Computed values

Within r2SCAN, Zr solute at the Σ11 (332)/[11̄0] symmetrical tilt grain boundary of bcc Mo (one solute per 0.93 nm² of boundary area) (remark: not checked against measurements) is found to have an energy change on moving the solute from a substitutional site in bulk Mo to the free-surface site where cleavage leaves it of -0.83 eV.